When a surface Ti atom (bonded to 5 N, and to Cl of the adsorbate; 0.1 Å above the adsorbate-free surface's top heavy atom; one of 2 alike) beside reacted Cl2 (split into 2 × Cl (on Ti)) on bare TiN(100) (coverage 0.86 per nm²) is calculated with r2SCAN ΔSCF on r2SCAN+rVV10 geometries (remark: its lab check passed, but had no case like this; other products may be lower), the Ti 2p3/2 core-level shift with respect to the substrate line is 0.62 eV, the Ti 2p3/2 CLS in the initial-state approximation, relative to the substrate peak is 0.69 eV and the ΔBE_final(Ti 2p3/2) vs. substrate peak is -0.07 eV.
We ran r2SCAN ΔSCF on r2SCAN+rVV10 geometries on a surface Ti atom (bonded to H and 8 Si, and to Ge of the adsorbate; level with the adsorbate-free surface's top heavy atom; one of 2 alike) beside intact adsorbed GeH4 on bare C54-phase TiSi2(001) (coverage 0.64 per nm²) (remark: its lab check passed, but had no case like this; the thin slab distorts; the surface is metastable, as it has a lower form; partly dissociated, with a bond stretched by over 18%; at best metastable, as a reacted form is lower) and found that its Ti 2p3/2 core-level shift with respect to the substrate line is 0.62 eV, its Ti 2p3/2 CLS in the initial-state approximation, relative to the substrate peak is 0.95 eV and its ΔBE_final(Ti 2p3/2) vs. substrate peak is -0.33 eV.
We ran PBEsol ΔSCF on r2SCAN+rVV10 geometries on a surface Ti atom (bonded to 5 O, and to O of the adsorbate; 1.5 Å below the adsorbate-free surface's top heavy atom) beside the adsorbed product of the step O-TiCl3* + H2O → O-TiCl2(OH)* + HCl (earlier: TiCl4 binds at O-H and loses Cl as HCl) on hydroxylated anatase TiO2(001), with 4.7 terminal OH per nm² (coverage 0.78 per nm²) (remark: its lab check passed, but had no case like this; the real surface's full reconstruction is left out; the product may have lower forms; less sure for a transition metal in a compound) and found that its Ti 2p3/2 core-level shift with respect to the substrate line is 0.06 eV.
When a Ti atom (in C6H18N3Ti; bonded to 3 N, and to 2 Mo of the surface) of the adsorbed product of the step Ti(NMe2)4 → Ti(NMe2)3* + NMe2* on clean Mo(110) surface (coverage 0.89 per nm²) is calculated with PBEsol ΔSCF on r2SCAN+rVV10 geometries (remark: not checked against measurements; the product may have lower forms; less sure for a transition metal in a compound), the core-level Ti 2p3/2 binding-energy shift (relative to Ti bonded to 4 N in gaseous Ti(NMe2)4, after adding the adsorbate-free surface's work function) is -1.21 eV.
We ran r2SCAN ΔSCF on r2SCAN+rVV10 geometries on a Ti atom (in C8H25N4Ti, which has no bond to the surface; bonded to 4 N) of reacted Ti(NMe2)4 (turned into C8H25N4Ti (with H from the slab, with no bond to the surface)) on Ru(0001), with a full layer of H in fcc hollows (coverage 0.99 per nm²) (remark: not checked against measurements; other products may be lower; a charge-transfer final state, so the main line may lie higher; less sure for a transition metal in a compound) and found that its core-level Ti 2p3/2 binding-energy shift (relative to Ti bonded to 4 N in gaseous Ti(NMe2)4, after adding the adsorbate-free surface's work function) is 0.06 eV and its final-state (screening) part of the Ti 2p3/2 shift (relative to Ti bonded to 4 N in gaseous Ti(NMe2)4, after adding the adsorbate-free surface's work function) is -2.87 eV.
When a Ti atom (bonded to 4 Cl, and to O of the surface) of intact adsorbed TiCl4 on amorphous HfO2 surface with OH at an areal density of 6.7 nm⁻² (coverage 0.84 per nm²) is calculated with r2SCAN ΔSCF on r2SCAN+rVV10 geometries (remark: not checked against measurements; one small patch, and a learned potential made the glass; a bond of the surface opens; less sure for a transition metal in a compound), the E_B(Ti 2p3/2) − E_B(Ti 2p3/2 of Ti bonded to 4 Cl in gas-phase TiCl4) is -2.92 eV, the ΔBE_initial(Ti 2p3/2) vs. Ti bonded to 4 Cl in TiCl4(g) is -1.81 eV and the Ti 2p3/2 final-state shift (screening part only) vs. Ti bonded to 4 Cl in TiCl4(g) is -1.11 eV.
When a Ti atom (bonded to 4 N) of gaseous tetrakis(dimethylamido)titanium (Ti(NMe2)4) (isolated molecule) is calculated with r2SCAN ΔSCF on r2SCAN+rVV10 geometries (remark: less sure for a transition metal in a compound), the E_B(Ti 2p3/2) − E_B(Ti 2p3/2 of Ti bonded to 4 Cl in gas-phase TiCl4) is -4.39 eV, the ΔBE_initial(Ti 2p3/2) vs. Ti bonded to 4 Cl in TiCl4(g) is -3.88 eV and the Ti 2p3/2 final-state shift (screening part only) vs. Ti bonded to 4 Cl in TiCl4(g) is -0.51 eV.
When a Ti atom (bonded to 12 C) of gaseous bis(cyclopentadienyl)dimethyltitanium (TiCp2Me2) (isolated molecule) is calculated with r2SCAN ΔSCF on r2SCAN+rVV10 geometries (remark: less sure for a transition metal in a compound), the E_B(Ti 2p3/2) − E_B(Ti 2p3/2 of Ti bonded to 4 Cl in gas-phase TiCl4) is -3.89 eV, the ΔBE_initial(Ti 2p3/2) vs. Ti bonded to 4 Cl in TiCl4(g) is -3.17 eV and the Ti 2p3/2 final-state shift (screening part only) vs. Ti bonded to 4 Cl in TiCl4(g) is -0.72 eV.
We ran RPBE ΔSCF on r2SCAN+rVV10 geometries on a Ti atom (bonded to 4 F) of gaseous titanium tetrafluoride (TiF4) (isolated molecule) (remark: less sure for a transition metal in a compound) and found that its E_B(Ti 2p3/2) − E_B(Ti 2p3/2 of Ti bonded to 4 Cl in gas-phase TiCl4) is 2.32 eV.